Simulation summary

ScIn5Al6O18 in Pmc21
functional: r2SCAN
magnetic moment: 0.00 Bohr magnetons per atom

Co3Ni2Rh6Be2Al3 in P4/mmm
functional: PBEsol
crystal density: 8.96 g cm⁻³
Fermi-level density of states: 0.59 per eV per atom

Mo₂Te₃ in P1̄
functional: r2SCAN+rVV10
calculated band gap: 0.00 eV

Mn2GeSi in P21
functional: PBEsol
atomic volume: 11.8 Å3/atom

AgNOF4 in P4/ncc
functional: r2SCAN
crystal density: 3.52 g cm⁻³
formation energy with respect to competing phases: -54 meV atom⁻¹
cohesive energy of the solid: 2.90 eV atom⁻¹

Zn₂MnSnO₆ in P1̄
functional: r2SCAN+U+rVV10
ΔEf: -1.81 eV atom⁻¹

CuCoF₃ in P1̄
functional: r2SCAN+U
ΔEf: -1.93 eV atom⁻¹

BeGa₂GeN₄ in P3m1
functional: r2SCAN
ΔEf: -0.54 eV atom⁻¹